Calculated properties

ωB97M-V//ωB97X-D3(BJ) gives the reaction MoO2S(g) → MoO2(g) + S(g) (remark: not checked against measurements) a bond dissociation energy at 0 K of 4.01 eV. LAK on r2SCAN geometries gives an In atom (neighbours O at 2.14, 2.15, 2.18, 2.33 and 2.54 Å; nearest metal Zn at 2.99 Å; 2.01 Å from the defect) with the most spin in its sphere at an O vacancy (charge +1; the missing O was bonded to 2 In and 1 Zn; nearest metals In at 2.0 Å, In at 2.0 Å, Zn at 2.2 Å, Zn at 3.1 Å and Ga at 3.1 Å) in low-density a-InGaZnO4 (ρ = 5.24 g/cm³) (remark: not checked against measurements; a learned potential made the glass; the isotropic part lacks core polarization; this form is never the stable one in HSE06) a ¹¹⁵In isotropic hyperfine coupling constant of 3139 MHz, an A_min(¹¹⁵In) (hyperfine principal value of smallest magnitude) of 3071 MHz, an intermediate-magnitude principal value of the ¹¹⁵In hyperfine tensor of 3074 MHz and a strongest principal hyperfine coupling to the indium-115 nucleus of 3273 MHz. r2SCAN+rVV10 predicts that bis(ethylcyclopentadienyl)ruthenium adsorbed on a full inhibitor layer of bis(dimethylamino)dimethylsilane (bound by SiMe2(NMe2)2 + H* → SiC4H12N* + C2H7N; 0.7 per nm²) on methylated a-SiO2 representing SiOCH, with surface densities of 2.8 nm⁻² for Si-CH3 and 1.4 nm⁻² for OH (supercell area of 1.45 nm²) (remark: one patch of a glass that a learned potential made; the slab may have a lower form) has a shortest distance from the molecule's H to the surface's O of 2.52 Å, a height of the precursor Ru atom above the topmost heavy atom of the undisturbed layer of 0.2 Å and a net Bader charge on the adsorbed molecule of 0.01 e. r2SCAN+rVV10 gives the reaction Ga(acnac)* + F* + Hacnac(g) → Ga(acnac)2* + HF(g) (acnac = 4-iminopent-2-en-2-olate) at a top Ga atom (originally bonded to 3 F and 2 O) on fluorinated (010)-oriented beta-phase Ga2O3, fluorine areal density 11.6×10¹⁴ cm⁻² (cell area 1.37 nm²) (remark: not checked against measurements; a state may be metastable; the surface is metastable, as it has a lower form) a ΔE_uptake of the ligand of -0.34 eV. DFT-r2SCAN predicts that an O atom (bonded to 1 In and 3 Zn; 3.17 Å from the defect) at an O vacancy holding one H (charge -1; as H on metal; the missing O was bonded to 2 In and 2 Zn; nearest metals Zn at 2.0 Å, In at 2.1 Å, In at 2.3 Å, Zn at 2.4 Å and Ga at 2.7 Å) in amorphous In-Ga-Zn oxide (In:Ga:Zn = 2:1:2) (remark: such values missed their lab check; a learned potential made the glass; it may ionize in a larger cell; metals trap two of the electrons, and in HSE06 such forms are almost never as stable as charge +1) has an electric quadrupole coupling constant C_Q of the O-17 nucleus of 1.47 MHz and an electric-field-gradient (EFG) asymmetry η of 0.50. CCSD(T)-corrected RPA+rSE//r2SCAN+rVV10 predicts that SiCl4 adsorbed on Si(100)-(2×1), with one H on each dimer atom (coverage 0.85 per nm², intact) (remark: not checked against measurements) has an adsorption energy E_ads (negative = exothermic) of -0.32 eV. transition-state theory on ωB97M-V//r2SCAN+rVV10 gives tetrakis(dimethylamido)hafnium adsorbed on a full inhibitor layer of bis(dimethylamino)dimethylsilane (bound by SiMe2(NMe2)2 + H* → SiC4H12N* + C2H7N; 1.8 per nm²) on a-Al2O3 (7.2 OH/nm²) (supercell area of 1.11 nm²) (remark: not checked against measurements; one patch of a glass that a learned potential made; the slab has a lower form; with estimated vibrations) a log10 of the first-order rate constant for molecular desorption in s⁻¹ at 150 °C of 11.9. r2SCAN+rVV10 with HSE06 band edges gives Fe on Ge's site in cristobalite-like GeSe2 [I-42d] (in the growth that favours it most, with chemical potentials relative to the elements of -0.64 eV for Fe and -0.53 eV for Ge) (remark: an unsure finite-size correction; not checked against measurements) a defect formation energy at the valence band maximum (q = -4) of 9.38 eV. LAK predicts that interstitial O in a stack with an a-HfO2 dielectric and Pt(111) top and bottom electrodes (9.3 Å from the outermost electrode plane at interface 2, in a-HfO2, 9.9×10¹³ cm⁻²) (remark: one site in one model; the defect moves or rebonds away from this site; includes another atom's leaving its site; includes a wider rearrangement of the stack; run without spin; only one void was searched; not checked against measurements) has a defect formation energy at the electrode Fermi level, referenced to O2 molecules of -0.43 eV. RPBE//r2SCAN+rVV10 gives the reaction Cu(C2H5)* + Cl* + C2H6(g) → Cu(C2H5)2* + HCl(g) at a top Cu atom (originally bonded to 4 Cl) on CuCl2 (001) (cell area 1.67 nm²) (remark: not checked against measurements; a lower magnetic state may exist; a state may be metastable; an electron also moves, which the equation doesn't show; its electronic state is in doubt) a ΔE_uptake of the ligand of 1.55 eV. r2SCAN+rVV10//rev-vdW-DF2 predicts that the H2O + I → HI + OH reaction with all species adsorbed on Mo(111) (remark: not checked against measurements) has an energy of reaction with all species adsorbed separately of 1.47 eV. ωB97M-V//ωB97X-D3(BJ) gives the NiH(tmeda)Cl + AlH2Cl product channel of the gas-phase Ni(tmeda)Cl2 + AlH3 reaction (tmeda: tetramethylethylenediamine) (remark: not checked against measurements; a ground state's spin is unsure) a molar reaction enthalpy ΔrH at T = 298 K of 5.4 kJ/mol, a Gibbs free energy of reaction at 100 °C and 1 bar of -3.3 kJ/mol, a Gibbs free energy of reaction at 200 °C and 1 bar of -5.8 kJ/mol, a Gibbs free energy of reaction at 300 °C and 1 bar of -8.3 kJ/mol and a Gibbs free energy of reaction at 400 °C and 1 bar of -10.8 kJ/mol. PBEsol ΔSCF on r2SCAN+rVV10 geometries gives a C atom (in CH3; bonded to 3 H, and to Ga of the surface) of reacted InMe3 (split into C2H6In (on As) and CH3 (on Ga)) on bare GaAs(110) (coverage 0.74 per nm²) (remark: its lab check passed, but had no case like this; other products may be lower) a BE(C 1s) relative to E_vac of the surface prior to adsorption (single-line experimental calibration) of 288.10 eV. ωB97X-D3(BJ) gives an intermediate minimum on the potential energy surface for the gas-phase ligand exchange In(CH3)3 + AlH(CH3)2 → InH(CH3)2 + Al(CH3)3 (spin singlet, original and newly formed bonds coexisting) an entropy relative to the separated reactants at 298 K and 1 bar of -182.8 J/(mol K), an In–Al bond length (additional bond between the reactants) of 2.75 Å, a Mayer bond order for the additional inter-reactant In-Al bond of 0.19 and a Hirshfeld fragment charge (first reactant) of 0.12 e. PBEsol ΔSCF on r2SCAN+rVV10 geometries predicts that an N atom (in C7H13N2Zr; bonded to 2 H and Zr; donating an H bond to N) of the adsorbed product of the step N-Zr(C5H5)(NMe2)2* + NH3 → N-Zr(C5H5)(NH2)(NMe2)* + HNMe2 (earlier: ZrCp(NMe2)3 binds at N-H and loses NMe2 as HNMe2) on NH2- and NH-covered beta-phase Si3N4(0001) (6.0 and 6.0 per nm², respectively) (0.67 nm⁻² coverage) (remark: its lab check passed, but had no case like this; the product may have lower forms) has a BE(N 1s) relative to E_vac of the surface prior to adsorption (single-line experimental calibration) of 401.36 eV and a ΔBE(N 1s) vs. the substrate peak of 0.81 eV. optB88-vdW//rev-vdW-DF2 predicts that the reaction Ru(C2H5)Cp(CO)2* + H* → Ru(C2H5)(CO)2* + CpH* on Ru(0001) (remark: this method puts whole depositions too far uphill) has an energy of reaction with all species adsorbed separately of -0.62 eV. DFT (LDA) predicts that Ba-doped polar orthorhombic ZrO2 (Pca2₁) with Ba on 3.12% of cation sites and charge-compensating vacancies on 1.56% of O sites ((111) thin film, -2% epitaxial strain, one Zr31BaO63 SQS supercell, lowest unconstrained path found for ferroelectric switching of 32 f.u.) (remark: not checked against measurements) has a ferroelectric switching barrier of 26.7 meV per formula unit. B2GP-PLYP-D3(BJ)//ωB97X-D3(BJ) predicts that gaseous SiI(NMe2)3 (name: tris(dimethylamino)iodosilane) (remark: not checked against measurements; the ion is at best metastable; a dipole-bound anion wouldn't show in this basis) has an adiabatic electron affinity of -0.35 eV. r2SCAN-D4//PBE0-D3(BJ) gives the gas-phase reaction GeMe3I → GeMe3 + I a bond dissociation energy at 298 K (as an enthalpy) of 299.1 kJ/mol. transition-state theory on PBEsol gives a single H adatom on Rh(111) (remark: the same calculation in r2SCAN+rVV10 missed its lab check on barriers) a single-path hopping rate in the most favorable direction at 25 °C of 1.3e+11 s⁻¹ and a single-path hopping rate in the most favorable direction at 100 °C of 3.3e+11 s⁻¹. DFT-r2SCAN predicts that an O atom (bonded to 2 Ga and 1 Zn; 3.30 Å from the defect) at an O vacancy (charge +2; the missing O was bonded to 1 Ga and 2 Zn; nearest metals Zn at 2.4 Å, Zn at 2.5 Å, Ga at 2.7 Å, In at 2.9 Å and Ga at 3.4 Å) in amorphous In-Ga-Zn-O (In:Ga:Zn = 5:1:3) (remark: not checked against measurements; a learned potential made the glass; without the cell's charged background, about 0.2 eV higher per unit of positive charge; with the core hole its sign may differ) has an initial-state O 1s core-level binding energy shift relative to the O average in the defect-free film of 0.32 eV and an initial-state ΔBE(O 1s) vs. the same atom without the defect of 0.25 eV. transition-state theory on r2SCAN+rVV10 gives the reaction HfCp2Me2 → Hf(C5H5)2Me* + Me* (HfCp2Me2 = bis(cyclopentadienyl)dimethylhafnium) on bare Pt(111) (1.07 nm² cell, gas at 10 Pa) (remark: this method missed its lab check on sticking probabilities; a lower path may exist; a lower, reacted state exists; its electronic state is in doubt; with estimated vibrations) a base-10 logarithm of the per-site net rate in s⁻¹ at 150 °C, assuming no competing reactions of 4.1, a base-10 logarithm of the per-site net rate in s⁻¹ at 250 °C, assuming no competing reactions of 4.1, a base-10 logarithm of the per-site net rate in s⁻¹ at 350 °C, assuming no competing reactions of 4.1 and a base-10 logarithm of the per-site net rate in s⁻¹ at 450 °C, assuming no competing reactions of 4.0. CCSD(T)//PBE0-D3(BJ) gives the gas-phase reaction PFCl2 → PCl2 + F a bond dissociation energy at 298 K (as an enthalpy) of 481.9 kJ/mol. DFT-r2SCAN gives an O atom (bonded to 3 In; 2.70 Å from the defect) at an O vacancy holding one H (charge +1; as H on metal; the missing O was bonded to 4 In; nearest metals In at 2.1 Å, In at 2.2 Å, In at 2.3 Å, In at 3.0 Å and Ga at 3.3 Å) in amorphous In-Ga-O with In:Ga = 3:1 (remark: such values missed their lab check; a learned potential made the glass) an electric quadrupole coupling constant C_Q of the O-17 nucleus of 5.04 MHz and an electric-field-gradient (EFG) asymmetry η of 0.49.